Formula, Symmetry, Functional, Result
Ba-Zn-Ga-Sn compound BaZn2GaSn, "Fmm2, #42", DFT-r2SCAN, density of states N(E) averaged over approximately EF ± 0.4 eV 0.322 states/eV per atom; maximum zone-centre vibrational frequency of the computational cell 178.8 cm^-1
TiWMo2Si8 (titanium tungsten molybdenum silicide), "P4/mmm, #123", DFT-HSE06, density of states N(E) averaged over approximately EF ± 0.4 eV 0.168 states/eV per atom; shear modulus (VRH average) 173.7 GPa; Young's modulus (Voigt–Reuss–Hill average) 407.9 GPa; elastic modulus C11 362.6 GPa; elastic modulus C12 152.9 GPa; elastic modulus C13 97.05 GPa
Zr-Ru-In compound ZrRu2In, "Cmmm, #65", r2SCAN+SOC, density of states N(E) averaged over approximately EF ± 0.4 eV 0.636 states/eV per atom
Sc2AsS, C2/m, DFT-HSE06, density of states N(E) averaged over approximately EF ± 0.4 eV 0.331 states/eV per atom
Zr3CuAu2Ga3Sn3, "P-1, #2", DFT-PBEsol, density of states N(E) averaged over approximately EF ± 0.4 eV 0.406 states/eV per atom; shear modulus (VRH average) 44.30 GPa; Young's modulus (Voigt–Reuss–Hill average) 118.1 GPa; maximum zone-centre vibrational frequency of the computational cell 227.0 cm^-1; mixing energy relative to ZrAuGaSn and ZrCuGaSn in the Pmmm structure 4.162 meV atom⁻¹; isotropic Poisson ratio (VRH) 0.333
Ta5NbN6 (tantalum niobium nitride), "Imm2, #44", DFT-PBEsol, "density of states N(E) averaged over approximately EF ± 0.4 eV 0.129 states/eV per atom; shear modulus (VRH average) 193.3 GPa; Young's modulus (Voigt–Reuss–Hill average) 484.7 GPa; isotropic Poisson ratio (VRH) 0.253; polycrystalline longitudinal elastic wave velocity vl 6.621 km s⁻¹; speed of sound (shear waves, polycrystal) 3.805 km s⁻¹"
ScAgAl, Amm2, DFT-r2SCAN, density of states N(E) averaged over approximately EF ± 0.4 eV 0.636 states/eV per atom; maximum zone-centre vibrational frequency of the computational cell 305.8 cm^-1
Ta2AgBr12 (tantalum silver bromide), "P-1, #2", HSE12, density of states N(E) averaged over approximately EF ± 0.4 eV 0.194 states/eV per atom
Y3Lu3Al2O2 (yttrium lutetium aluminum oxide), "Fmmm, #69", OFR2, density of states N(E) averaged over approximately EF ± 0.4 eV 0.578 states/eV per atom
TiTaVC2 (titanium tantalum vanadium carbide), "C2, #5", vdW-DF-cx, density of states N(E) averaged over approximately EF ± 0.4 eV 0.490 states/eV per atom; mixing energy relative to TiTa2C2 and TiV2C2 in the Immm structure 37.14 meV atom⁻¹
LaFe2C2 (lanthanum iron carbide), "Fmmm, #69", DFT-r2SCAN, density of states N(E) averaged over approximately EF ± 0.4 eV 0.699 states/eV per atom
Y-Cu-Pd-In compound Y3Cu2PdIn3, "P-62m, #189", DFT-HSE06, density of states N(E) averaged over approximately EF ± 0.4 eV 0.455 states/eV per atom; shear modulus (VRH average) 39.48 GPa; Young's modulus (Voigt–Reuss–Hill average) 102.1 GPa; elastic modulus C11 136.6 GPa; elastic modulus C12 44.78 GPa; elastic modulus C13 72.53 GPa